First-principles data

Cs<sub>4</sub>Zr<sub>5</sub>O<sub>12</sub> (No. 166) was studied in r2SCAN+rVV10, where its ΔE<sub>f</sub> equals -3.13 eV/atom.
Mn<sub>3</sub>Ge<sub>5</sub> (No. 118) was studied in DFT-r2SCAN, where its ΔE<sub>f</sub> equals 0.04 eV/atom.